DFT results

crystal	space group	case	functional	average surface energy [J m-2]	mean tensile surface stress averaged over in-plane directions [N/m]
Ca-Pt-Ga-Al compound Ca₂Pt₄Ga₃Al	P-4m2, #115	(100) slab, terminated by CaPt₂GaAl over CaPt₂Ga₂ and, on the other side, terminated by CaPt₂Ga₂ over CaPt₂GaAl	r2SCAN	1.24	1.2
ScPtIn	P-62m	(11-20) surface, ending in Sc over 3 Pt and, on the other side, ending in 2 Sc over In	r2SCAN	1.51	-0.1
MnFeCo6	Amm2	(001) surface, ending in MnCo3 over FeCo3 and, on the other side, ending in FeCo3 over MnCo3	r2SCAN	2.41	2.1